DFT results

At the harmonic transition-state theory on optB88-vdW//rev-vdW-DF2 level, the elementary step Ru(CO)₄* → Ru(CO)₃* + CO* on Ru(0001) in the presence of 7.9 preadsorbed CO per nm² (lateral cell area: 1.02 nm²) (remark: the same calculation in rev-vdW-DF2 missed its lab check on clean surfaces' barriers; only an estimate, as no saddle converged; may be too fast, as any rise to the separated fragments isn't counted) shows a decadic logarithm of the reactive sticking coefficient at 300 °C in the absence of blocking by the layer of 0.0.